First-principles data

a free-standing (101) film of 8 cation layers cut from polar orthorhombic (Pca21) HfO2, polar axis c, at -1.5% biaxial strain, with 1 × (OH⁻ added on the positive face and H⁺ added on the negative face) per 35 Å² cell by r²SCAN+rVV10 (remark: not checked against measurements; rough, as the bare film leaves this phase) -> H2O adsorption energy per pair of charges placed on the faces, relative to the clean slab (negative if exothermic) -3.597 eV
free-standing ZrO2 slab (parent phase: tetragonal P42/nmc, orientation: (001), cation layers: 2), indexed on a 3.6 × 3.6 × 5.2 Å cell, with 2 H2O taken up on each face per 26 Å² cell by LDA on r²SCAN+rVV10 geometries (remark: the same calculation in r2SCAN+rVV10 missed its lab check; the film left that phase as it relaxed, and what it became depends on the search) -> ΔE per adsorbed H2O with respect to the clean film (negative when adsorption is favored) -1.756 eV
free-standing Hf0.5Zr0.5O2 slab (parent phase: tetragonal P42/nmc, orientation: (112), cation layers: 8), indexed on a 3.6 × 3.6 × 5.2 Å cell, Hf and Zr in alternate planes, with 3 × (O added as a peroxide) on each face per 37 Å² cell by PBEsol on r²SCAN+rVV10 geometries (remark: not checked against measurements; it may have no barrier to the lower form; rough, as the bare film leaves this phase; only metastable) -> surface peroxide formation energy E_f per extra O atom (bare slab reference, O2 reservoir, negative if favorable) 0.355 eV